PBE run on SnS2 [I-42d], +1.2% biaxial strain in the (001) plane finished: strain-induced change in total energy = 0.234 meV/atom, half-trace of the in-plane stress tensor (compression negative) = 0.102 GPa